bare (110) face of NiAl, F atom (bonded to Mo; F-Mo 1.87 Å) of intact adsorbed MoF6, adsorption density 1.08 nm⁻² by r²SCAN+rVV10 (remark: partly dissociated, with a bond stretched by over 18%) -> vertical offset Δz from the highest non-H atom of the pre-adsorption surface 3.8 Å
bare Ir(111) surface, C atom (bonded to O and 2 C, and to Ir of the surface; C-O 1.41 Å, C-C 1.44 to 1.50 Å, C-surface Ir 2.17 Å) of intact adsorbed acetylacetone (enol), adsorption density 0.98 nm⁻² by r²SCAN+rVV10 -> vertical offset Δz from the highest non-H atom of the pre-adsorption surface 2.2 Å
OH-terminated α-cristobalite SiO$_2$(101) bearing 4.9 single Si–OH groups per square nanometer, F atom (bonded to B; F-B 1.34 Å) of intact adsorbed BF3, adsorption density 0.61 nm⁻² by r²SCAN+rVV10 -> vertical offset Δz from the highest non-H atom of the pre-adsorption surface 2.3 Å
bare Rh(111) surface, O atom (in C4MoO4; bonded to C; O-C 1.14 Å; one of 2 alike) of reacted Mo(CO)6 (split into C4MoO4 (on Rh) and 2 × CO (on Rh)), adsorption density 1.01 nm⁻² by r²SCAN+rVV10 (remark: other products may be lower) -> vertical offset Δz from the highest non-H atom of the pre-adsorption surface 4.1 Å
clean (100) surface of silicon with p(2×2) ordering of buckled dimers, Cl atom (in Cl2MoO; bonded to Mo; Cl-Mo 2.32 Å) of reacted MoOCl4 (split into Cl2MoO (on Si) and 2 × Cl (on Si)), adsorption density 0.85 nm⁻² by r²SCAN+rVV10 (remark: other products may be lower) -> vertical offset Δz from the highest non-H atom of the pre-adsorption surface 1.9 Å
0.5 ML O(3-fold hollow)/Mo(110)-(2×1), O atom (in C5MoO5; bonded to C, and to Mo of the surface; O-C 1.25 Å, O-surface Mo 2.17 Å) of reacted Mo(CO)6 (split into C5MoO5 (on Mo and O) and CO (on Mo)), adsorption density 0.89 nm⁻² by r²SCAN+rVV10 (remark: other products may be lower) -> vertical offset Δz from the highest non-H atom of the pre-adsorption surface 0.9 Å
bare CoSi2(111), ending in a Si-Co-Si trilayer, Hf atom (in Cl3Hf; bonded to 3 Cl, and to 4 Si and 3 Co of the surface) of reacted HfCl4 (split into Cl3Hf (on Co and Si) and Cl (on Co and Si)), coverage 0.91 per nm² by r²SCAN+rVV10 (remark: other products may be lower) -> vertical offset Δz from the highest non-H atom of the pre-adsorption surface 1.5 Å
bare Co(0001) surface, F atom (in F4S; bonded to S; F-S 1.62 Å) of reacted SF6 (split into F4S (on Co) and 2 × F (on Co)), adsorption density 1.19 nm⁻² by r²SCAN+rVV10 (remark: other products may be lower) -> vertical offset Δz from the highest non-H atom of the pre-adsorption surface 3.9 Å
bare (110) face of RuAl, Co atom (bonded to 3 C and N, and to 2 Al and Ru of the surface) of intact adsorbed Co(CO)3(NO), adsorption density 1.00 nm⁻² by r²SCAN+rVV10 (remark: at best metastable, as a reacted form is lower) -> vertical offset Δz from the highest non-H atom of the pre-adsorption surface 1.8 Å
(0001) surface of β-Si$_3$N$_4$ with NH$_2$ and NH coverages of 6.0 and 6.0 nm⁻², Cl atom (in Cl4H5HfN3Ta; bonded to Ta; Cl-Ta 2.40 Å) of the adsorbed product of the step Hf-N-H* + TaCl5 → Hf-N-TaCl4* + HCl (earlier: HfCl4 binds at N-H and loses Cl as HCl, then NH3 replaces the grafted group's Cl with NH2, releasing HCl (three times)), adsorption density 0.67 nm⁻² by r²SCAN+rVV10 (remark: the product may have lower forms) -> vertical offset Δz from the highest non-H atom of the pre-adsorption surface 5.4 Å
hydroxylated ($\bar{1}$11) surface of monoclinic ZrO$_2$ with 4.5 bridging OH groups per nm², Hf atom (in C7H12HfNO; bonded to O, N and 5 C, and to 2 O of the surface) of the adsorbed product of the step O-Hf(C5H5)(NMe2)2* + H2O → O-Hf(C5H5)(NMe2)(OH)* + HNMe2 (earlier: HfCp(NMe2)3 binds at O-H and loses NMe2 as HNMe2), adsorption density 0.75 nm⁻² by r²SCAN+rVV10 (remark: the product may have lower forms) -> vertical offset Δz from the highest non-H atom of the pre-adsorption surface 1.2 Å
bare, unpassivated (0001) surface of the α polymorph of Al$_2$O$_3$, Cl atom (bonded to Al of the surface; Cl-surface Al 2.13 Å) of reacted SiH2Cl2 (split into SiH2 (on O) and 2 × Cl (on Al)), adsorption density 0.73 nm⁻² by r²SCAN+rVV10 (remark: other products may be lower) -> vertical offset Δz from the highest non-H atom of the pre-adsorption surface 2.7 Å
clean NiSi(010) surface (indexed in Pnma with b as the shortest axis), Ru atom (in O3Ru; bonded to 3 O, and to 3 Si and 2 Ni of the surface) of reacted RuO4 (split into O3Ru (on Ni and Si) and O (on Si)), adsorption density 0.89 nm⁻² by r²SCAN+rVV10 (remark: the thin slab distorts; the surface is metastable, as it has a lower form; other products may be lower) -> vertical offset Δz from the highest non-H atom of the pre-adsorption surface 0.6 Å
hydroxyl-covered monoclinic HfO$_2$($\bar{1}$11) with OH densities of 2.3 nm⁻² (terminal) and 2.3 nm⁻² (bridging), Cl atom (bonded to Mo, and to Hf of the surface; Cl-Mo 2.77 Å, Cl-surface Hf 2.56 Å) of intact adsorbed MoOCl4, adsorption density 0.76 nm⁻² by r²SCAN+rVV10 (remark: partly dissociated, with a bond stretched by over 18%; a bond of the surface opens) -> vertical offset Δz from the highest non-H atom of the pre-adsorption surface 1.0 Å
hydroxylated wurtzite ZnO(0001), with 5.6 bridging OH per nm², Cl atom (bonded to Mo, and to Zn of the surface; Cl-Mo 2.48 Å, Cl-surface Zn 2.42 Å) of intact adsorbed MoO2Cl2, coverage 0.92 per nm² by r²SCAN+rVV10 (remark: the slab has an unscreened polarization field; partly dissociated, with a bond stretched by over 18%; a bond of the surface opens) -> vertical offset Δz from the highest non-H atom of the pre-adsorption surface 1.0 Å
bare Pt(111) surface, O atom (in C5MoO5; bonded to C; O-C 1.16 Å; one of 3 alike) of the adsorbed product of the step Mo(CO)6 → Mo(CO)5* + CO*, adsorption density 0.94 nm⁻² by r²SCAN+rVV10 (remark: the program warned about the relaxation's electronic state; the product may have lower forms) -> vertical offset Δz from the highest non-H atom of the pre-adsorption surface 3.1 Å
Ru(0001) with a quarter monolayer of atomic oxygen adsorbed at hcp hollows in a (2×2) arrangement, F atom (in C4F5; bonded to C; F-C 1.31 Å) of reacted hexafluorobutadiene (split into F (on Ru) and C4F5 (on O and Ru)), adsorption density 0.99 nm⁻² by r²SCAN+rVV10 (remark: other products may be lower) -> vertical offset Δz from the highest non-H atom of the pre-adsorption surface 2.7 Å
bare W(110), C atom (in C5O5W; bonded to O and W, and to 3 W of the surface; C-O 1.38 Å, C-W 2.25 Å, C-surface W 2.09 to 2.27 Å) of reacted W(CO)6 (split into C5O5W (on W) and CO (on W)), coverage 0.88 per nm² by r²SCAN+rVV10 (remark: other products may be lower) -> vertical offset Δz from the highest non-H atom of the pre-adsorption surface 1.3 Å
pristine C54 TiSi$_2$(001), Co atom (in C5H5Co; bonded to 5 C, and to 2 Si and 2 Ti of the surface) of reacted CoCp(CO)2 (split into C5H5Co (on Si and Ti), CO (on Ti) and CO (on Si and Ti)), adsorption density 0.64 nm⁻² by r²SCAN+rVV10 (remark: the thin slab distorts; the surface is metastable, as it has a lower form; other products may be lower) -> vertical offset Δz from the highest non-H atom of the pre-adsorption surface 1.6 Å
bare Cu(111), Xe atom (no bond to the surface) of reacted XeF2 (split into Xe (with no bond to the surface) and 2 × F (on Cu)), coverage 1.14 per nm² by r²SCAN+rVV10 (remark: other products may be lower) -> vertical offset Δz from the highest non-H atom of the pre-adsorption surface 3.1 Å
bare non-crystalline InGaZnO$_4$, F atom (bonded to Ga of the surface; F-surface Ga 1.76 Å) of reacted XeF2 (split into Xe (on Zn) and 2 × F (on Ga)), adsorption density 0.86 nm⁻² by r²SCAN+rVV10 (remark: one small patch, and a learned potential made the glass; other products may be lower) -> vertical offset Δz from the highest non-H atom of the pre-adsorption surface -0.8 Å
AlN(0001) with NH$_3$ adsorbed on a quarter of the first-layer Al atoms and NH$_2$ on all the others, F atom (in C4HF5; bonded to C; F-C 1.32 Å; one of 2 alike) of reacted hexafluorobutadiene (split into C4HF5 (with H from the slab, on N) and F (with no bond to the surface)), adsorption density 1.00 nm⁻² by r²SCAN+rVV10 (remark: the slab has an unscreened polarization field; other products may be lower) -> vertical offset Δz from the highest non-H atom of the pre-adsorption surface 3.8 Å
hydroxylated (001) face of anatase-phase TiO$_2$ bearing 4.7 terminal OH groups per square nanometer, Cl atom (in Cl3Hf; bonded to Hf; Cl-Hf 2.34 Å) of the adsorbed product of the step O-H* + HfCl4 → O-HfCl3* + HCl, adsorption density 0.78 nm⁻² by r²SCAN+rVV10 (remark: the real surface's full reconstruction is left out; the product may have lower forms) -> vertical offset Δz from the highest non-H atom of the pre-adsorption surface 2.5 Å